Simulation summary

| Compound | Symmetry | Case | Functional | Result |
|---|---|---|---|---|
| monoclinic Ge₂SiC | Cm, monoclinic | - | LDA | theoretical band gap 0.00 eV |
| tetragonal HfZr₂N₃ | I4/mmm, tetragonal | (100) plane strained biaxially by +2% | PBEsol | energy relative to the unstrained cell 14.75 meV/atom; mean in-plane stress, positive in tension 10.01 GPa |